Calculated properties

At the PET-MAD level, monoclinic La$_{2}$Al$_{2}$Si$_{3}$ (C2/m, No. 12) (temperature: 1200) shows a maximum minus minimum axial CTE (300–1200 K, uMLIP MD) of 3.3 ppm/°C.
According to r2SCAN, the (01-12) surface of Ag6MoCl12 (R-3) has a specific surface energy of 0.15 J m-2.
At the r2SCAN+U level, KNiAlF6 (Imma) shows a K$_{0}$ of 59 GPa.
At the r2SCAN level, tetragonal MgZnSi$_{2}$P$_{4}$ (I$\bar{4}$, No. 82) shows a V/N of 19.9 Å^3/atom.
At the HSE06 level, monoclinic silver tellurite (Ag$_{2}$TeO$_{3}$) (P2$_{1}$/c, No. 14) shows a magnetic moment per atom of 0.00 μB/atom.
At the r2SCAN level, tetragonal ThPd$_{4}$ (P4/m, No. 83) shows a magnetic moment per atom of 0.00 μB/atom.
At the strained cells' stresses (r2SCAN+rVV10) level, tetragonal AgCd$_{2}$AlS$_{4}$ (I$\bar{4}$2m, No. 121) shows a longitudinal elastic constant c$_{l}$ (input to AMSET) of 91 GPa.
At the r2SCAN+U level, triclinic Cu$_{2}$Ti$_{3}$V(PO$_{4}$)$_{6}$ (P1, No. 1) (remark: the magnetic order is undecided) shows a maximum local magnetic moment of 1.43 μB, a spontaneous magnetization of 0.03 T, a magnitude of the spin polarization at the Fermi level of 100 % and an energy by which FM order is favored over the best competing order of 3 meV per magnetic atom.
According to r2SCAN+rVV10, the (12$\bar{3}$2) surface of rhombohedral Fe$_{12}$As$_{5}$ (R32, No. 155) has a specific surface energy of 1.44 J m-2.
At the HSE06 level, tetragonal LiCu$_{2}$PS$_{4}$ (I$\bar{4}$2m, No. 121) shows a theoretical minimum direct band gap of 2.97 eV, a mass per unit volume of 3.35 g/cm^3 and an energy relative to the most stable decomposition products of -4 meV atom⁻¹.
At the HSE06 level, rhombohedral In$_{6}$IrO$_{12}$ (R$\bar{3}$, No. 148) shows a theoretical minimum direct band gap of 1.91 eV and a theoretical band gap with SOC of 1.71 eV.
According to r2SCAN+rVV10, tetragonal YSbTe (P4/nmm, No. 129) has a V/N of 27.9 Å^3/atom.
At the r2SCAN level, rhombohedral La$_{2}$Al$_{17}$ (R$\bar{3}$m, No. 166) shows a K$_{0}$ of 81 GPa.
According to r2SCAN, the (111) surface of orthorhombic BaLu$_{2}$Te$_{4}$ (Pnma, No. 62) has a specific surface energy of 0.58 J m-2.
At the r2SCAN level, the (20$\bar{1}$) surface of monoclinic MnPt$_{2}$Se$_{6}$ (C2/m, No. 12) shows a specific surface energy of 0.22 J m-2.
At the r2SCAN level, Cu2BeSiTe4 (I-4) shows a mass per unit volume of 5.59 g/cm^3, an energy relative to the most stable decomposition products of 8 meV atom⁻¹ and a cohesive energy per atom of 3.37 eV atom⁻¹.